DFT results

Q: What does DFT-r2SCAN give for the (100) surface of GeSiC (space group I-4m2) (6.6 Å film)?
A: The surface energy is 1.5 J/m2.

Task: estimate the HISS result for the (010) surface plane of IrY₂Si₂ (space group C2/m) (d_slab = 8.3 Å) (remark: doubtful: it includes the strain energy of another functional's geometry).
Answer: surface energy 1.8 J/m2

Task: estimate the PET-MAD-S 1.6 (machine-learned potential) result for the (100) surface plane of RuZr₂Ge₂ (space group P4/mbm) (d_slab = 12.9 Å).
Answer: surface energy 2.1 J/m2

Task: estimate the PET-MAD-S 1.6 (machine-learned potential) result for the (100) surface of NbW2 (space group Cmmm) (9.5 Å film).
Answer: surface energy 3.6 J/m2